{"compound": "Ba2SO5", "space_group": "C2", "method": "GGA-PBEsol", "remark": "doubtful: the cell and its end members may not have kept one structure", "BaO3–BaS3 mixing energy (Aea2 endmembers as reference) [meV/atom]": -302.4}